DFT results

MGGAC run on Au2Ag7 (P-31m, no. 162), nickel incorporated on the gold sublattice (Ni_Au), x_Ni = 16.7% (remark: doubtful) finished: near-Fermi-level density of states (DOS, window half-width ≈ 0.4 eV) = 0.284 states/eV per atom
revPBE0 run on beta-cobalt(II) sulfate, neutral oxygen vacancy (V_O) (1-fold site), 48-atom supercell (remark: not the ground state) finished: theoretical largest energy gap near the Fermi level = 4.948 eV, theoretical highest occupied to lowest unoccupied eigenvalue gap = 4.948 eV, total magnetic moment per cell = 24 Bohr magnetons, maximum spin magnetic moment on a single atom = 2.704 Bohr magnetons
DFT-HSE06 run on (11-20) In2Al2N3P surface (P3m1, no. 156), 5.1 Å thick layer (remark: doubtful: it includes the strain energy of another functional's geometry) finished: surface energy σ = 0.71 J m-2
vdW-DF2 run on SnSi3C (R3m, no. 160), neutral silicon vacancy (V_Si) (site 6 of 6), 40-atom supercell finished: near-Fermi-level density of states (DOS, window half-width ≈ 0.4 eV) = 0.153 states/eV per atom
MACE-MPA-0 (machine-learned potential) run on AgSbS (Pnma), O substituting for S, 1 in 8 finished: ΔE_sub = -0.77 eV
DFT-PBEsol run on Zr2RhAu6 (C2/m), (010) surface, 7.7 Å film finished: surface energy σ = 1.74 J m-2
BEEF-vdW run on Zr5Sb3P (P63/mcm), neutral Sb vacancy, 36-atom cell finished: near-Fermi-level density of states (DOS, window half-width ≈ 0.4 eV) = 0.596 states/eV per atom
DFT-r2SCAN run on LiRuO3 (Pnma), (001) surface, 5.0 Å film finished: surface energy σ = 1.28 J m-2
PBEsol+D3(BJ) run on (100) Cd2Zn3S5 surface (C2, no. 5), 8.8 Å thick layer finished: theoretical band gap E_g = 1.17 eV
DFT-PBEsol run on Au5AgZn4 (P4/mmm), (110) surface, 6.4 Å film finished: near-Fermi-level density of states (DOS, window half-width ≈ 0.2 eV) = 0.306 states/eV per atom
MACE-MPA-0 (machine-learned potential) run on dicobalt boride (I4/mcm, no. 140), palladium incorporated on the cobalt sublattice (Pd_Co), 1 out of 16 finished: ΔE_sub = 0.87 eV
GW (G0W0@r²SCAN) run on strontium orthosilicate (Fddd, no. 70) finished: theoretical min. direct gap = 6.378 eV